1. C16H10Cu3N7S3 [P1]: hybrid DFT (HSE06) calculated direct band gap 2.46 eV, calculated energy gap including spin-orbit interaction 2.41 eV
2. barium manganese tin telluride (Ba2MnSnTe5) [Cmc2_1]: hybrid DFT (HSE06) calculated direct band gap 0.38 eV
3. thallium copper zinc fluoride (Tl3CuZn2F9) [C2/m]: hybrid DFT (HSE06) calculated direct band gap 3.29 eV, calculated energy gap including spin-orbit interaction 3.15 eV
4. thallium titanium fluoride (Tl3TiF6) [Immm]: hybrid DFT (HSE06) calculated direct band gap 2.06 eV, calculated energy gap including spin-orbit interaction 1.82 eV
5. Rb3Cd2Cl2F5 [I4/mmm]: hybrid DFT (HSE06) calculated direct band gap 5.34 eV, calculated energy gap including spin-orbit interaction 5.24 eV
6. Ga2Se2S [Imm2]: hybrid DFT (HSE06) calculated direct band gap 2.48 eV, calculated energy gap including spin-orbit interaction 2.45 eV
7. potassium thallium silver iodide (KTlAgI3) [P2_1/m]: r2SCAN+rVV10 calculated direct band gap 2.89 eV, calculated energy gap including spin-orbit interaction 2.62 eV
8. TiBrCl [Pmn2_1]: hybrid DFT (HSE06) calculated direct band gap 2.72 eV